{"formula": "K2TeO2F4", "sg": "No. 87", "case": "on the lattice of Rb2TeO2F4", "xc": "DFT-PBEsol", "theoretical band gap [eV]": 3.4}